Calculated properties

Calculations on an O atom (bonded to 3 In and 1 Zn; 2.58 Å from the defect) at an O vacancy holding one H (charge +1; as H on metal; the missing O was bonded to 2 Ga and 1 Zn; nearest metals Ga at 1.8 Å, Ga at 2.0 Å, Zn at 2.7 Å, Zn at 2.9 Å and Zn at 3.2 Å) in amorphous phase of InGaZnO<sub>4</sub> (3 K/ps quench) with HSE06 on r2SCAN geometries (remark: such values missed their lab check; a learned potential made the glass) yield a quadrupole coupling C_Q of ¹⁷O of 2.01 MHz.